First-principles data

compound	symmetry	theory	atomic volume [Å3/atom]
CsSnP	R3m	DFT (LDA)	31.5